DFT results

With r2SCAN+U, we obtain for tetragonal Mo3O4 (No. 141) (remark: the magnetic order is undecided) a maximum on-site magnetic moment of 2.32 μ_B and a Js of 0.00 T.